Q: What does HSE06 hybrid DFT give for Fr2PoO3 (P-3)?
A: The theoretical band gap is 4.4 eV.

Task: estimate the r2SCAN meta-GGA result for AgGe2SiP4 (Fmm2).
Answer: interband ε2 (3 eV) 12 and interband ε2 (5 eV) 13

Q: What does r2SCAN+U give for NiCr3P6Te2O24 (P1)?
A: The formation energy is -2.1 eV/atom.

Q: What does r2SCAN shifted to the HSE06 gap + SOC give for SrBiAlS4 (P2_1/m)?
A: The refractive index at 589 nm (along b) is 3.06, the refractive index at 589 nm (at 40° from a) is 3.13 and the refractive index at 589 nm (at 22° from c) is 3.15.